ordered Mo0.4W0.6N (P-6m2, No. 187) by PET-MAD-S 1.6 (machine-learned potential) (remark: without LO-TO splitting) => top optical phonon 496 cm-1
CdSnPAs (I212121, No. 24) by PET-OMAD-S (machine-learned potential) => energy of formation -0.08 eV/atom
Li2LaGaO4 (I-42m, No. 121) by GAM => bulk modulus 85 GPa
InGa3P2Sb2 (C2, No. 5) by PBEsol => Vickers hardness (empirical estimate) 5.421 GPa, longitudinal speed of sound in a polycrystal 4.612 km/s, transverse speed of sound in a polycrystal 2.632 km/s, elastic Debye temperature 297.0 K
ScInS2 (R-3m, No. 166), (0001) plane strained biaxially by -1.5%, remaining dimensions unchanged by SCAN0 => calculated smallest direct gap 3.179 eV
Ca4GeTe5 (I4, No. 79) by PET-OMAD-S (machine-learned potential) => elastic constant C44 16.68 GPa, Poisson's ratio (Hill average) 0.226, longitudinal speed of sound in a polycrystal 3.856 km/s, transverse speed of sound in a polycrystal 2.295 km/s, elastic Debye temperature 242.4 K
KMg4As3 (R-3m, No. 166), with the lattice vectors of KMg4Sb3 by PET-MAD-S 1.6 (machine-learned potential) => lowest optical phonon at the zone centre (negative if imaginary) 55.51 cm⁻¹
Na4GaBr5 (I4/m, No. 87) by r2SCAN (remark: without LO-TO splitting) => top optical phonon 165 cm-1
ordered MgS0.2Se0.8 (I4/mmm, No. 139), (001) biaxial strain, ε = -0.75% by PET-OMat-S (machine-learned potential) => volume 20.1 Å³/atom
W4Ag (I4/m) by EAM (force field) => shear modulus (Hill average) 120.5 GPa, Young's modulus (Hill average) 312.1 GPa, elastic constant C11 403.8 GPa, elastic constant C12 160.0 GPa, elastic constant C13 185.7 GPa, elastic constant C33 418.9 GPa
TiB3N4 (Pm, No. 6) by r2SCAN => mean distance from the Ti site to its 4 nearest neighbours 2.058 Å
BaTiP2S8 (P-3, No. 147), (0001) biaxial strain, ε = +4.5% by PET-OMat-S+D3(BJ) (machine-learned potential) => volume 22.4 Å³/atom